Simulation summary

According to PBE0-D3(BJ)//ωB97X-D3(BJ), gaseous CuCl(SMe2) (name: chloro(dimethyl sulfide)copper) (remark: not checked against measurements; the double hybrid and the other functionals disagree) has an IE_v of 8.68 eV, an AIE of 8.61 eV, an adiabatic EA (anion rearranges during geometry optimization) of 1.09 eV and an E(neutral) − E(anion) at the rearranged anion geometry of 3.24 eV.
According to transition-state theory on HSE06-D3(BJ)//r2SCAN+rVV10 with a ωB97M-V cluster correction, the reaction BCl3(g) + H* → BCl2* + HCl(g) (exchange with a surface group; the two bonds swap partners) at a surface Si atom on H-passivated Si(111) (1.15 nm² surface cell) (remark: not checked against measurements) has a base-10 logarithm of the forward reaction rate constant (s⁻¹) from the adsorbed complex at 800 °C of 3.7.
According to PBEsol on rescaled r2SCAN geometries, the C_i–Cl_Cu defect pair in Cu [Fm$\bar{3}$m, cubic] (108-atom host supercell) (remark: not checked against measurements; only an order of magnitude, with no vibrational entropy) has a log10 of the equilibrium association constant K = [XY]/([X][Y]) in dilute solution at 100 °C (pair and free-solute concentrations per host atom) of 3.4 and a log10 of the equilibrium association constant K = [XY]/([X][Y]) in dilute solution at 400 °C (pair and free-solute concentrations per host atom) of 2.3.
At the r2SCAN+rVV10 level, non-polar orthorhombic (Pbcn) Hf0.5Zr0.5O2 with Y on 6.25% of the cation sites and Ta on 6.25% of the cation sites (stress-free, one quasi-random Hf14Zr14Y2Ta2O64 cell) (remark: not checked against measurements) shows an energy difference from the polar Pca2_1 phase, E − E(Pca2_1) of 79.7 meV per formula unit.
At the r2SCAN-D4//ωB97X-D3(BJ) level, dissociative ionization of gas-phase HOF by electron impact to give OH⁺ + F + 2e⁻ (remark: not checked against measurements) shows a thermochemical threshold E$_{th}$(0 K) of 14.99 eV.
At the r2SCAN+rVV10 level, B2H6 adsorbed on fluorinated monoclinic ZrO2(-111), with 18.0 F per nm² (coverage 0.75 per nm², intact) (remark: the surface is metastable, as it has a lower form) shows a deformation energy of the surface of 0.09 eV, a ΔE$_{def}$ of the adsorbate of 0.03 eV, an interaction term of the adsorption energy, with adsorbate and surface in their deformed geometries of -0.50 eV and an E$_c$^nl contribution to E$_{ads}$ of -0.22 eV.
At the ωB97X-D3(BJ) level, gaseous AlBrI (name: bromoiodoaluminium) shows a charge on the Al atom from Hirshfeld population analysis (HPA) of 0.32 e, a charge on the Br atom from Hirshfeld population analysis (HPA) of -0.18 e, a charge on the I atom from Hirshfeld population analysis (HPA) of -0.14 e, a Hirshfeld spin on Al of 0.72, a Hirshfeld spin on Br of 0.12 and a Hirshfeld spin on I of 0.16.
At the r2SCAN+rVV10//rev-vdW-DF2 level, PFO(ads) → PO(ads) + F(ads) on the Ir(111) surface (remark: the same calculation in rev-vdW-DF2 missed its lab check) shows an activation energy (E$_a$) relative to the adsorbed reactant state of 1.11 eV.
According to ωB97M-V//ωB97X-D3(BJ), the gas-phase dissociation GaBrI⁻ → GaI + Br⁻ (remark: not checked against measurements) has a dissociation energy (T = 0 K) of 1.51 eV.
According to PBE0-D3(BJ)//ωB97X-D3(BJ), the reaction SrI$_2$(g) + e⁻ → SrI⁺(g) + I⁻(g) + e⁻ (remark: not checked against measurements) has a thermochemical threshold E$_{th}$(0 K) of 6.25 eV.
At the LAK on r2SCAN geometries level, an O atom (bonded to 1 Ga and 2 Zn; 3.38 Å from the defect) at an O vacancy (charge +2; the missing O was bonded to 1 In and 2 Ga; nearest metals In at 2.0 Å, Ga at 2.6 Å, Ga at 2.7 Å, Zn at 3.1 Å and Zn at 3.3 Å) in amorphous phase of In-Ga-Zn-O with 2:1:1 cation stoichiometry (remark: such values missed their lab check; a learned potential made the glass) shows a ¹⁷O C_Q of 4.44 MHz.
According to rev-vdW-DF2, the reaction TiCl4(g) + 1/2 [AlCl3]2(g) + 7/2 H2(g) → TiAl(s) + 7 HCl(g) (remark: this method missed its lab check, putting depositions too far uphill) has an electronic energy of reaction of 7.61 eV, a reaction free energy at 200 °C with each gas at 1 bar of 6.19 eV, a reaction free energy at 300 °C with each gas at 1 bar of 5.90 eV and a reaction free energy at 400 °C with each gas at 1 bar of 5.60 eV.